Relaxed structures from a DFT study of the aqueous cleavage of the Si-O bond of Si(OH)3-OSi(OH)3 (a cluster model of SiO2) by two HF; 3 further explicit waters, its parts already together

They can include metastable forms and fragments. Learned potentials proposed many of the starting structures.

An intermediate (2 F, 14 H, 10 O and 2 Si atoms, singlet), relaxed in B3LYP-D4 in a continuum of water:
28
pbc="F F F"
O -2.495 1.134 0.567
Si -1.633 0.583 -0.708
O -2.084 1.475 -2.008
O -1.947 -1.028 -0.943
O -0.045 0.652 -0.551
Si 1.266 1.621 -0.07
O 0.613 3.005 -0.727
O 2.289 0.566 -1.037
O 1.063 1.227 1.55
F -2.259 -0.461 2.72
F 2.737 2.449 0.297
O -0.004 -2.592 0.114
O 1.827 -1.752 -1.649
O 0.005 -1.073 2.385
H -2.475 0.594 1.391
H -3.028 1.634 -2.156
H -2.871 -1.318 -0.979
H 1.179 3.787 -0.646
H 3.25 0.708 -0.995
H 1.731 1.6 2.144
H -0.807 -2.171 -0.283
H 2.044 -0.467 -1.329
H 0.047 -1.691 1.611
H -0.194 -3.541 0.176
H 1.415 -1.811 -2.526
H 1.164 -2.135 -1.008
H -1.234 -0.762 2.582
H 0.445 -0.232 2.079

The products' complex (2 F, 14 H, 10 O and 2 Si atoms, singlet), relaxed in B3LYP-D4 in a continuum of water:
28
pbc="F F F"
O -1.541 1.341 -0.433
Si -1.404 0.207 -1.606
O -2.222 0.824 -2.878
O -2.017 -1.232 -1.083
O 0.133 -0.05 -2.049
Si 1.945 2.036 0.582
O 2.85 1.94 -0.768
O 1.819 0.542 1.202
O 0.544 2.817 0.389
F -2.257 0.674 1.987
F 2.734 2.913 1.677
O -0.473 -2.648 0.737
O 1.705 -1.531 -0.414
O -0.33 -0.598 2.493
H -1.891 1.087 0.461
H -2.162 0.375 -3.734
H -2.961 -1.289 -0.864
H 2.803 2.647 -1.43
H 1.89 -0.249 0.592
H -0.236 2.32 0.029
H -1.121 -2.299 0.083
H 0.737 -0.615 -1.504
H -0.391 -1.422 1.941
H -0.73 -3.563 0.926
H 2.455 -2.068 -0.713
H 1.05 -2.142 0.005
H -1.377 0.092 2.24
H 0.449 -0.11 2.13
